Compound  Case  Functional  Remark  Result
OH-covered m-HfO2(-111) (terminal hydroxyls: 2.3 nm⁻², bridging hydroxyls: 2.3 nm⁻²)  full inhibitor layer of aniline (bound by aniline + OH* → C6H6N* + H2O), 1.31 nm² supercell, coverage of 4.6 molecules/nm²  r2SCAN+rVV10  this method missed its lab check on layers' densities and losses; the full layer is unfavourable at 200 °C and 100 Pa  mean reaction energy per molecule 0.27 eV
bare (111) face of copper  reaction [C2H3O2]* + HfI4 → I* + [C2H3O2]HfI3* at a full inhibitor layer of acetic acid (bound by AcOH → C2H3O2* + ½ H2; 6.7 per nm²), in-plane cell area 1.48 nm², pressure of the gas 10 Pa  transition-state theory on rev-vdW-DF2//r2SCAN+rVV10  not checked against measurements; a product has no bond to the surface, and might desorb; from a constrained structure, not a true saddle; the top may be a constrained point on the way into the layer; with estimated vibrations  log10 of the reverse rate constant in s⁻¹ (250 °C) -2.7